With GGA-PBEsol, we obtain for the band of the skeletal bend at C bonded to three C and O (mixed with the skeletal bend at Hf bonded to two Cl and three O; rock of CH3 bonded to C; one mode per cell) at the reacting site after the step O-HfCl3* + tBuOH → O-HfCl2(OtBu)* + HCl (earlier: HfCl4 binds at O-H and loses Cl as HCl) on α-cristobalite SiO2(101) with 4.9 single silanols per nm² (1.6 nm² cell) (remark: not checked against measurements; the product may have lower forms; rough, from few k-points) an integrated IR absorption intensity per cell, summed over both in-plane polarisations of 11 km/mol.

With PBEsol ΔSCF on r²SCAN+rVV10 geometries, we obtain for an Al atom (bonded to C, and to 3 Cu of the surface) of intact adsorbed AlMe on Cu(111) (clean surface) (coverage 1.14 per nm²) (remark: its lab check passed, but had no case like this; its calibration, in a metal, may not carry over) an EB(Al 2p3/2) (EF = 0, calibrated to one experimental line) of 72.84 eV.